With r2SCAN shifted to the HSE06 gap, we obtain for AgZnAsS3 (space group Cc) a long-wavelength refractive index of 2.67, a high-frequency dielectric constant of 7.11, a refractive index n (λ = 589 nm) of 2.88, a double refraction at long wavelengths of 0.198, an optical birefringence at 589 nm of 0.261 and an Abbe value of 9.1. Calculations on TlVCl2F (space group P4/mmm) with r2SCAN+U shifted to the HSE06 gap yield a long-wavelength refractive index of 1.97, a high-frequency dielectric constant of 3.88, a refractive index n (λ = 589 nm) of 2.02, a double refraction at long wavelengths of 0.038, an optical birefringence at 589 nm of 0.039 and a direct absorption edge (α = 1 μm⁻¹) of 3.73 eV. With r2SCAN shifted to the HSE06 gap, we obtain for LiTlNbF6 (space group P-31c) a long-wavelength refractive index of 1.56, a high-frequency dielectric constant of 2.44, a refractive index n (λ = 589 nm) of 1.58, a double refraction at long wavelengths of 0.006, an optical birefringence at 589 nm of 0.008 and a direct absorption edge (α = 1 μm⁻¹) of 6.24 eV. With r2SCAN shifted to the HSE06 gap, we obtain for Rb6NpO6 (space group R-3) a long-wavelength refractive index of 1.74, a high-frequency dielectric constant of 3.03, a refractive index n (λ = 589 nm) of 1.77, a double refraction at long wavelengths of 0.001, an optical birefringence at 589 nm of 0.001 and an Abbe value of 33.